## NbW (Cmmm, #65)
DFT (PBEsol) results
volume per atom: 16.4 Å³/atom